Formula & Space group & Case & Method & Remark & Seebeck coefficient α for a doping density of 1e+18/cm³ at 900 K [μV K⁻¹] & Seebeck coefficient α for a doping density of 1e+19/cm³ at 900 K [μV K⁻¹] & Seebeck coefficient α for a doping density of 1e+20/cm³ at 900 K [μV K⁻¹] & Seebeck coefficient α for a doping density of 1e+21/cm³ at 900 K [μV K⁻¹] \\
\hline
Ca5 Ga2 Sb6 & Pbam & mobile holes (h⁺) & HSE06 with spin–orbit coupling & - & -26 & 48 & 192 & 36 \\
cesium tellurite (Cs2TeO3) & P321 & mobile holes (h⁺) & HSE06 with spin–orbit coupling & - & 798 & 599 & 401 & 200 \\
O2 Sc1 Se1 Y1 & P21/m & mobile holes (h⁺) & r²SCAN with spin–orbit coupling & - & 691 & 493 & 296 & 113 \\
Cu2 Hg1 S1 Sn1 Te3 & Cm & negative charge carriers (e⁻) & r²SCAN with spin–orbit coupling & The undoped crystal's own electrons and holes change the coefficient by 10 μV/K or more up to 10¹⁹ per cm³ at 300 K, up to 10¹⁹ at 600 K and up to 10²⁰ at 900 K, and the second set's often at heavier doping and lower temperature too. Those values, of which some even have their sign reversed, hang on the overlap, and on giving electrons and holes the same relaxation time. r2SCAN can close a real gap. HSE06 gives these bands a gap of 0.25 eV & -24 & -32 & -85 & -50 \\
Ba1 Ca1 O8 S2 & P-3m1 & mobile holes (h⁺) & r²SCAN with spin–orbit coupling & - & 818 & 620 & 422 & 230 \\
Bi2Si3O9 & P63/m & holes & HSE06 with spin–orbit coupling & - & 725 & 527 & 330 & 145 \\
Cl4 Sr1 Zn1 & I41/a & negative charge carriers (e⁻) & HSE06 with spin–orbit coupling & - & -560 & -365 & -201 & -102 \\
B2 Ba2 O6 Sr1 & C2/m & negative charge carriers (e⁻) & r²SCAN with spin–orbit coupling & - & -591 & -394 & -205 & -67 \\